Calculated properties

Compound  Theory  Theoretical energy gap of MoTe2 [eV]  Theoretical energy gap of MoS2 [eV]
MoS2 on MoTe2  HSE06 with r2SCAN's spin-orbit shift  1.367  2.074